Calculated properties

polar orthorhombic (Pca21) ZrO₂ with Ca on 3.12% of the cation sites and compensating vacancies on 1.56% of the O sites, (111) film at 0% biaxial strain, one quasi-random Zr31CaO63 cell by r2SCAN+rVV10 -> effective coordination number of Ca 6.0, mean interatomic distance from Ca to its bonded neighbors 2.302 Å, effective coordination number of Zr 6.7, mean interatomic distance from Zr to its bonded neighbors 2.143 Å, effective coordination number of O 3.4, mean interatomic distance from O to its bonded neighbors 2.145 Å